Simulation summary

## wurtzite Al0.83Sc0.17N containing 8.33 at.% yttrium relative to total cations, stress-free, Al36Sc8Y4N48 SQS supercell, one configuration
PBEsol results
remark: the same calculation in HSE06 missed its lab check
calculated band gap (counting any defect levels): 3.36 eV

## rutile TiO2 supercell (8 formula units) containing 1 interstitial H plus 1 N substituting for O, lowest-energy arrangement identified, zero stress, space group Cm (No. 8)
DD-PBE0 on r2SCAN+rVV10 geometries results
remark: not checked against measurements
calculated band gap: 3.17 eV

## wurtzite GaN co-doped with Ca (25% of cation sites) and Zr (25% of cation sites), stress-free, Ga24Ca12Zr12N48 SQS supercell, one configuration
r²SCAN results
remark: the same calculation in HSE06 missed its lab check
calculated band gap (counting any defect levels): 1.80 eV

## lutetium and tantalum co-doped tetragonal-phase ZrO2 (P42/nmc), at 12.5% and 12.5% of cation sites, respectively, stress-free, Zr24Lu4Ta4O64 SQS supercell, one configuration
HSE06 results
remark: not checked against measurements
calculated band gap (counting any defect levels): 5.39 eV

## P42/nmc tetragonal ZrO2 containing 18.8% tin on the metal sites, stress-free, Zr26Sn6O64 SQS supercell, one configuration
HSE06 results
remark: not checked against measurements; the tetragonal cell is distorted, and is tetragonal only on average
calculated band gap (counting any defect levels): 5.41 eV

## polar o-ZrO2 with 3.12% of the cations replaced by Be and 1.56% of the O sites left vacant as compensation, (001) film, ε_xx = ε_yy = -2%, single SQS cell (Zr31BeO63)
r2SCAN+rVV10 results
remark: not checked against measurements
calculated band gap (counting any defect levels): 4.04 eV

## wurtzite AlN with Zn on 12.5% of the cation sites and Hf on 12.5% of the cation sites, stress-free, one quasi-random Al36Zn6Hf6N48 cell
PBEsol results
remark: the same calculation in HSE06 missed its lab check
calculated band gap (counting any defect levels): 1.92 eV

## ZrO2 (polar orthorhombic, No. 29) doped with Gd and Ta on 6.25% and 6.25% of the cation sites respectively, stress-free, Zr28Gd2Ta2O64 SQS supercell, one configuration
LDA results
remark: not checked against measurements; 4f levels left out
calculated band gap (counting any defect levels): 3.65 eV

## SrTiO3 (perovskite, 4 f.u. cell, 3 Ba in place of Sr), lowest arrangement found, (110) film clamped to the lattice of SrRuO3, space group Pmm2
HSE06 on r2SCAN+rVV10 geometries results
remark: not checked against measurements; for one orientation of the dopants
calculated band gap: 3.52 eV

## (Ca, Si) co-doped layered hexagonal GaN with 25% Ca and 25% Si on the cation sites, layers held flat, stress-free, Ga24Ca12Si12N48 SQS supercell, one configuration
HSE06 on r2SCAN+rVV10 geometries results
remark: this method missed its lab check
calculated band gap (counting any defect levels): 2.00 eV

## Co-doped, O-deficient tetragonal ZrO2 (P42/nmc) with Co on 6.25% of cation sites and compensating vacancies on 3.12% of O sites, stress-free, Zr30Co2O62 SQS supercell, one configuration
HSE06 on r2SCAN+rVV10 geometries results
remark: not checked against measurements
calculated band gap (counting any defect levels): 4.60 eV

## ZrO2 + 3.12 at.% Sr (cation basis), orthorhombic Pbca, antipolar, with 1.56% of O sites empty to balance the dopant charge, polar-phase (111) in-plane lattice, ε_∥ = -3%, this phase in its lowest-energy epitaxial orientation, single quasirandom Zr31SrO63 supercell
HSE06 on r2SCAN+rVV10 geometries results
remark: not checked against measurements
calculated band gap (counting any defect levels): 5.43 eV

## Ba- and O-deficient BaTiO3 perovskite (1 V_Ba and 1 V_O in 8 formula units), lowest-energy arrangement identified, zero stress, space group Cm (No. 8)
HSE06 on r2SCAN+rVV10 geometries results
remark: not checked against measurements
calculated band gap: 3.59 eV

## monoclinic ZrO2 of space group P21/c doped with La (6.25% of cation sites) and Al (6.25% of cation sites), compensated by vacancies on 3.12% of O sites, stress-free, Zr28La2Al2O62 SQS supercell, one configuration
HSE06 on r2SCAN+rVV10 geometries results
remark: not checked against measurements
calculated band gap (counting any defect levels): 5.17 eV

## SrTiO3 (perovskite, 4 f.u. cell, 1 Ce in place of Ti), P1 space group, no applied stress
HSE06 on r2SCAN+rVV10 geometries results
remark: not checked against measurements
calculated band gap: 3.97 eV

## HfO2 + 18.8 at.% Lu (cation basis), orthorhombic Pbca, antipolar, with 4.69% of O sites empty to balance the dopant charge, stress-free, Hf26Lu6O61 SQS supercell, one configuration
HSE06 on r2SCAN+rVV10 geometries results
remark: not checked against measurements
calculated band gap (counting any defect levels): 5.73 eV

## HfO2, polar orthorhombic Pca21 structure, O sublattice 4.69% vacant with no charge compensation, Hf32O61 periodic cell, no epitaxial constraint, relaxed lattice
HSE06 on r2SCAN+rVV10 geometries results
remark: not checked against measurements
calculated band gap (counting any defect levels): 1.79 eV

## ML ZrS2/ML Ga2Se3 vdW heterostructure (Ga2Se3 in the polar α-In2Se3 phase), 1×1 ZrS2 on the octahedral side of a 1×1 polar layer, the latter strained to match with its dipole pointing away from the interface
r2SCAN+rVV10 results
remark: not checked against measurements
calculated band gap: 0.86 eV

## 180° ferroelectric domain wall parallel to (010) in the polar orthorhombic (Pca2_1) phase of Hf0.5Zr0.5O2, with the tetragonal pattern reversed and the polar layers in register, which is locally Pbca, cations ordered in planes that alternate along c, at -2% biaxial strain across the polar axis
r2SCAN+rVV10 results
remark: not checked against measurements
calculated band gap (of a single domain, on the supercell's k-mesh): 4.52 eV
calculated band gap (with the walls, on the supercell's k-mesh): 4.50 eV
VBM shift relative to a single domain: -0.01 eV
conduction band offset relative to a single domain: -0.03 eV

## Sc-doped, O-deficient tetragonal Hf0.5Zr0.5O2 (P42/nmc) with Sc on 18.8% of cation sites and compensating vacancies on 4.69% of O sites, stress-free, Hf13Zr13Sc6O61 SQS supercell, one configuration
r²SCAN results
remark: not checked against measurements; the tetragonal cell is distorted, and is tetragonal only on average; nearer to cubic than to tetragonal
calculated band gap (counting any defect levels): 4.44 eV

## wurtzite GaN with Sc on 25% of the cation sites, with the dopants filling whole columns along c, stress-free, Ga36Sc12N48 cell, lowest unconstrained path found for polarization reversal in 48 formula units
HSE06 on r2SCAN+rVV10 geometries results
calculated band gap (at the transition state): 3.36 eV

## non-polar Pbcn phase of HfO2 with 3.12% of the cations replaced by In and 3.12% by Nb, stress-free, Hf30InNbO64 SQS supercell, one configuration
HSE06 on r2SCAN+rVV10 geometries results
remark: not checked against measurements
calculated band gap (counting any defect levels): 5.21 eV

## Ce-substituted anatase TiO2 (4 Ce on Ti sites per 8 formula units), P21, one SQS, σ_ij = 0
DD-PBE0 on r2SCAN+rVV10 geometries results
remark: not checked against measurements; the anatase cell is probably only metastable; the anatase cell is partly reconstructed
calculated band gap: 3.32 eV

## t-Hf0.5Zr0.5O2 (space group P42/nmc) with uncompensated vacancies on 1.56% of the O sublattice, polar-phase (111) in-plane lattice, ε_∥ = -2%, this phase in its lowest-energy epitaxial orientation, single quasirandom Hf16Zr16O63 supercell
HSE06 on r2SCAN+rVV10 geometries results
remark: not checked against measurements; the tetragonal cell is distorted, and is tetragonal only on average
calculated band gap (counting any defect levels): 2.26 eV